- BaSbO(BO3) (#62), V_O defect, crystallographic site 4c, frac. coords. [0.41, 0.25, 0.58]: r2SCAN with HSE06 band edges (remark: further charges may be stable) free-to-bound emission linewidth at 300 K (electron capture in charge state +1) 0.63 eV
- BaHf2O5 (C2/m), Ba vacancy, site 2a at 0 0 0: r2SCAN with HSE06 band edges free-to-bound emission linewidth at 300 K (electron capture in charge state -1) 0.66 eV
- α-Al2O3 (#167), Cr_Al defect: DD-RSH-CAM (remark: further charges may be stable) FWHM at 300 K of the luminescence from hole capture by a centre of charge -1 0.92 eV
- Ba2HfTiO6 (#99), Nb_Hf defect: r2SCAN with HSE06 band edges FWHM at 300 K of the luminescence from hole capture by a centre of charge 0 0.43 eV
- ZrO2 (#29), Cu_Zr defect: HSE06 (remark: further charges may be stable) FWHM at 300 K of the luminescence from hole capture by a centre of charge -3 0.77 eV
- Sr3CaO4 (#65), O_i defect: r2SCAN with HSE06 band edges FWHM at 300 K of the luminescence from hole capture by a centre of charge -2 0.64 eV
- CoBO3 (R-3c), O vacancy: r2SCAN with HSE06 band edges FWHM at 300 K of the luminescence from hole capture by a centre of charge 0 0.47 eV
- m-HfO2, N_i defect: r2SCAN with HSE06 band edges (remark: further charges may be stable) free-to-bound emission linewidth at 300 K (electron capture in charge state 0) 0.77 eV